Calculated properties

Calculations on HfZrTiN3 (P3m1, trigonal) ((0001)-plane biaxial strain: +1%, cell clamped out of plane) with WC yield a density of states within about 0.2 eV of the Fermi energy of 0.347 states/eV per atom. With DFT (LDA), we obtain for an isolated sheet of ordered NbS1.5Se0.5 a density of states within about 0.2 eV of the Fermi energy of 0.817 states/eV per atom. In experiments on Mn (α, I-43m), the ordered moment is 0.48 μB (for Mn, site III2, noncollinear antiferromagnetic state, Freeman-Watson form factor, neutron diffraction). With revPBE, we obtain for Mn (manganese) (Im-3m, cubic) (remark: not the ground state) a density of states within about 0.2 eV of the Fermi energy of 2.023 states/eV per atom, a ⟨vF⟩ of 2.582 10⁵ m/s, a spin polarization around the Fermi energy of 57.37 % and a largest single-site spin moment (m_max) of 0.882 Bohr magnetons. Calculations on Fe5Co3 (Cmmm, orthorhombic) with LAK yield a density of states within about 0.2 eV of the Fermi energy of 0.368 states/eV per atom, a spin polarization around the Fermi energy of -38.98 % and a largest single-site spin moment (m_max) of 2.897 Bohr magnetons. With DFT (LDA), we obtain for SbB3N4 (Pmm2, orthorhombic) a density of states within about 0.2 eV of the Fermi energy of 0.216 states/eV per atom. Calculations on SrPtSb (P-6m2, hexagonal) with DFT-PBE yield a density of states within about 0.2 eV of the Fermi energy of 0.487 states/eV per atom and a ⟨vF⟩ of 6.123 10⁵ m/s. With DFT-PBEsol, we obtain for Ba2TiTaO6 (P4/mmm, tetragonal) (+1.2% (100) biaxial strain) a density of states within about 0.2 eV of the Fermi energy of 0.223 states/eV per atom, a strain energy per atom of 4.060 meV per atom and a ⟨σ∥⟩ (tension positive) of 4.230 GPa. Calculations on ScTaFe2 (Fm-3m) (on the lattice of TiTaFe2) with PW91 (remark: doubtful) yield a density of states within about 0.2 eV of the Fermi energy of 0.257 states/eV per atom. With rVV10, we obtain for Ti2CS2 (I4/mmm, tetragonal) ([110]–[001] shear strain: +1.12%) a density of states within about 0.2 eV of the Fermi energy of 0.355 states/eV per atom, a strain energy per atom of 0.087 meV per atom and a shearing stress (τ) of 0.138 GPa. Calculations on η-Cu2In (P63/mmc) (on the lattice of Ni2In) with optB88-vdW yield a density of states within about 0.2 eV of the Fermi energy of 0.185 states/eV per atom. Calculations on Ag3CuIn4 (Pmm2, orthorhombic) ((001)-plane biaxial strain: +1.5%, cell clamped out of plane) with DFT (LDA) yield a density of states within about 0.2 eV of the Fermi energy of 0.365 states/eV per atom. With WC, we obtain for FeAg (R-3m, rhombohedral) ((10-10)-plane biaxial strain: +1.6%, cell clamped out of plane) a density of states within about 0.2 eV of the Fermi energy of 0.948 states/eV per atom, a ⟨vF⟩ of 3.754 10⁵ m/s, a spin polarization around the Fermi energy of -68.58 % and a largest single-site spin moment (m_max) of 2.930 Bohr magnetons. With DFT-PBEsol, we obtain for TiTaRuAl (P4mm) (on the lattice of TiTaRuCo) a density of states within about 0.2 eV of the Fermi energy of 1.044 states/eV per atom and a ⟨vF⟩ of 1.879 10⁵ m/s. Calculations on cubic rhenium trioxide (+1% strain applied along the [001] axis) with DFT-PBEsol (remark: doubtful) yield a density of states within about 0.2 eV of the Fermi energy of 0.224 states/eV per atom. With DFT-PBEsol, we obtain for GeAs2Te4 (I-4m2, tetragonal) (at 2 GPa) (remark: doubtful) a density of states within about 0.2 eV of the Fermi energy of 0.356 states/eV per atom. With DFT-PBEsol, we obtain for Ni2Cu3Al3 (C2/m, monoclinic) (-1.5% (010) biaxial strain) a density of states within about 0.2 eV of the Fermi energy of 0.346 states/eV per atom, a strain energy per atom of 4.517 meV per atom and a ⟨σ∥⟩ (tension positive) of -3.889 GPa. Calculations on BaSrCrO3 (Imm2, orthorhombic) (at 3 GPa) with DFT-PBE yield a density of states within about 0.2 eV of the Fermi energy of 0.303 states/eV per atom, a spin polarization around the Fermi energy of 55.25 % and a largest single-site spin moment (m_max) of 2.774 Bohr magnetons. Calculations on AuCdPb8 (C222, orthorhombic) (using the AuCdSn8 cell parameters) with DFT-PBEsol (remark: doubtful) yield a density of states within about 0.2 eV of the Fermi energy of 0.328 states/eV per atom. With vdW-DF-cx, we obtain for Co4InBi (P-6m2, hexagonal) (at 12 GPa) a density of states within about 0.2 eV of the Fermi energy of 1.408 states/eV per atom, a spin polarization around the Fermi energy of -50.07 % and a largest single-site spin moment (m_max) of 0.850 Bohr magnetons. With DFT-r2SCAN, we obtain for delta′-niobium nitride a density of states within about 0.2 eV of the Fermi energy of 0.174 states/eV per atom and a ⟨vF⟩ of 4.623 10⁵ m/s. With DFT-PBEsol, we obtain for an isolated sheet of SbVSe4 (in-plane uniaxial ε = -0.8%, ⊥ shortest lattice translation) a density of states within about 0.2 eV of the Fermi energy of 0.508 states/eV per atom, a largest single-site spin moment (m_max) of 0.220 Bohr magnetons, a strain energy per atom of 0.181 meV per atom and a uniaxial stress (tension positive) of -0.403 N/m. Calculations on In4NAs3 (R3m, rhombohedral) with DFT-PBEsol yield a density of states within about 0.2 eV of the Fermi energy of 0.104 states/eV per atom. Calculations on SrCaRu2O6 (I-42m, tetragonal) (-1.6% (001) biaxial strain) with DFT-r2SCAN (remark: doubtful: the average over energy may be far from the value at the Fermi level itself, and can even change the other way) yield a density of states within about 0.2 eV of the Fermi energy of 0.260 states/eV per atom. With DFT-PBEsol, we obtain for LiSi2 (I4/mcm, tetragonal) a density of states within about 0.2 eV of the Fermi energy of 0.322 states/eV per atom. With BLYP, we obtain for TaMoN2 (P-6m2, hexagonal) a density of states within about 0.2 eV of the Fermi energy of 0.455 states/eV per atom. With DFT (LDA), we obtain for TaWMo (Fmm2, orthorhombic) (+3% (001) biaxial strain) a density of states within about 0.2 eV of the Fermi energy of 0.478 states/eV per atom, a ⟨vF⟩ of 7.851 10⁵ m/s, a strain energy per atom of 36.31 meV per atom and a ⟨σ∥⟩ (tension positive) of 11.50 GPa. Calculations on AgCu (P4/mmm, tetragonal) (-3% strain applied along the [001] axis) with MS2 yield a density of states within about 0.2 eV of the Fermi energy of 0.289 states/eV per atom and a ⟨vF⟩ of 10.28 10⁵ m/s. Calculations on NbAl (Cmme) (on the lattice of WAl) with DFT-r2SCAN yield a density of states within about 0.2 eV of the Fermi energy of 0.375 states/eV per atom and a ⟨vF⟩ of 6.131 10⁵ m/s. With DFT (LDA), we obtain for Al2AsN (P-4m2, tetragonal) a density of states within about 0.2 eV of the Fermi energy of 0.189 states/eV per atom and a ⟨vF⟩ of 4.413 10⁵ m/s. With PW91, we obtain for VNbCB (R3m) (+3% uniaxial strain along [0001], other dimensions held) a density of states within about 0.2 eV of the Fermi energy of 0.515 states/eV per atom, a ⟨vF⟩ of 3.440 10⁵ m/s, a strain energy per atom of 11.83 meV per atom and a uniaxial stress (tension positive) of 11.81 GPa. With DFT-PBE, we obtain for TaZrMo4 (F-43m, cubic) (at 10 GPa) a density of states within about 0.2 eV of the Fermi energy of 0.650 states/eV per atom. With DFT-PBEsol, we obtain for rock-salt titanium nitride a density of states within about 0.2 eV of the Fermi energy of 0.403 states/eV per atom and a ⟨vF⟩ of 7.320 10⁵ m/s.